Simulation summary

r²SCAN + spin-orbit coupling gives Ca2Ge7O16 [P-4b2] a valence-band spin-splitting energy of 0.00 meV and a CB spin splitting of 0.00 meV.